First-principles data

[r2SCAN meta-GGA] GdCuIn (P-62m, No. 189): average DOS within approximately ±0.2 eV of the Fermi level = 0.465 states/eV per atom, spin polarisation near the Fermi level = -4.13 %, largest local magnetic moment (spin contribution) = 6.887 μB